Calculated properties

the aqueous equilibrium [Cu(C5H7O2)(H2O)4]⁺ ⇌ [Cu(C5H7O2)(OH)(H2O)3] + H⁺, ligand, in any protonation state: acetylacetonate by ωB97M-V/SMD//B3LYP-D4 with 12 explicit outer waters (remark: this method missed its lab check; the method's mean absolute error on like measurements is 1.6 log units) -> pKa at 25 °C 7.6, standard Gibbs energy of reaction at 25 °C 43.6 kJ/mol
alpha-quartz SiO2 (space group P3221), H on O's site by HSE06 (remark: this method missed its lab check) -> highest stable charge 1 e, lowest stable charge -1 e
polar orthorhombic (Pca21) Hf0.5Zr0.5O2 with Sc on 6.25% of the cation sites and compensating vacancies on 1.56% of the O sites, (111) film at 0% biaxial strain, one quasi-random Hf15Zr15Sc2O63 cell by r²SCAN+rVV10 -> volume per cation site 33.51 Å³, mean polar displacement of the anions from their fluorite sites 0.272 Å, mean in-plane stress (positive if tensile) 0.1 GPa
amorphous multicomponent oxide with In, Ga and Zn cations in a mole ratio of 3:1:2, O atom (bonded to 1 In, 1 Ga and 1 Zn at 1.85 to 2.19 Å), defect-free, melt-quenched sample 7 by LAK on r²SCAN geometries (remark: such values missed their lab check; a learned potential made the glass) -> quadrupole coupling C_Q of ¹⁷O 4.14 MHz
clean Ir(111), C atom (bonded to 3 H and C) of intact adsorbed (1,3-cyclohexadiene)(methylcyclopentadienyl)iridium, areal coverage of 0.98 per square nanometer by RPBE ΔSCF on r²SCAN+rVV10 geometries (remark: its lab check passed, but had no case like this; partly dissociated, with a bond stretched by over 18%) -> core-level C 1s binding energy (from the Fermi level, calibrated to one measured line) 284.63 eV
TiN(100) (clean surface), reaction [C5H7O2]* + MoCp2H2 → H* + [C5H7O2]MoH(C5H5)2* (MoCp2H2 = bis(cyclopentadienyl)dihydridomolybdenum) at a full inhibitor layer of acetylacetone (enol) (bound by Hacac → C5H7O2* + ½ H2; 3.4 per nm²), less one molecule per cell,, A = 1.78 nm², P = 10 Pa by transition-state theory on r²SCAN+rVV10 (remark: not checked against measurements; a spectator ligand has slipped on or left its metal; from a constrained structure, not a true saddle; the constraint may raise the top; the product can fall back, so it assumes a further step that takes 1 s; with estimated vibrations) -> log10 of the net rate per site in s⁻¹, ignoring competing reactions (150 °C) -40.4, log10 of the net rate per site in s⁻¹, ignoring competing reactions (250 °C) -35.4, log10 of the net rate per site in s⁻¹, ignoring competing reactions (350 °C) -31.9
aqueous oxidation of the Ge-Si bond of Ge(SiH3)(OH)2-SiH3 (a cluster model of SiGe) by peracetic acid with HF, 3 extra explicit H2O, preassociated etchant at 1 mol/L, multistep oxidation by LC-ωPBE-D3(BJ)/SMD//B3LYP-D4 (remark: this method missed its lab check) -> Gibbs energy of the reactant complex relative to the separated reactants (25 °C) 20.1 kJ/mol, Gibbs energy of the first transition state relative to the separated reactants (Si-O forms, 25 °C) 79.3 kJ/mol, Gibbs energy of the intermediate relative to the separated reactants (with the bond whole, 25 °C) 72.8 kJ/mol, Gibbs energy of the second transition state relative to the separated reactants (Ge-O forms, Ge-Si breaks, O-O breaks and H transfer, 25 °C) 87.2 kJ/mol, Gibbs energy of the product complex relative to the separated reactants (25 °C) -446.5 kJ/mol
thermal ALD of Ru on Ru(0001) from Ru(CH2CHCHCH2)(CO)3, then O3, doses: 10 Pa for 2 s then 100 Pa for 10 s, with 5 s purges by a mean-field microkinetic model on RPBE//rev-vdW-DF2 (worse than guessing on published processes) (remark: this model missed its lab check; the precursor already loosens a ligand as it lands; the model has no sink for the precursor's carbon, so any that stays limits growth; self-limited growth) -> net Ru growth per cycle (200 °C) 2.3 atoms/nm², net Ru growth per cycle (300 °C) 4.5 atoms/nm², net Ru growth per cycle (400 °C) 4.5 atoms/nm²